Simulation summary

crystal  space group  system  method  remark  result
orthorhombic SrZrO₃  Pnma, orthorhombic  phosphorus at the oxygen position (site 2 of 2), on 1 of 24 sublattice sites  r²SCAN  -  calculated max. energy gap near E_F 1.625 eV; calculated E_LUMO − E_HOMO 0.926 eV
trigonal ordered WSe₀.₅Te₁.₅  P-3m1, trigonal  -  HSE06  -  calculated max. energy gap near E_F 0.880 eV; calculated E_LUMO − E_HOMO 0.880 eV
tetragonal ordered CdS₀.₇₅Te₀.₂₅  P-4m2, tetragonal  antimony at the sulfur position (site 2 of 2), on 1 of 12 sublattice sites  r²SCAN  doubtful  calculated max. energy gap near E_F 0.767 eV
orthorhombic ordered Si₀.₅Ge₀.₂₅Sn₀.₂₅  I2₁2₁2₁, orthorhombic  neutral silicon-on-tin antisite defect, supercell size: 32 atoms  LDA  -  calculated max. energy gap near E_F 0.204 eV; calculated E_LUMO − E_HOMO 0.204 eV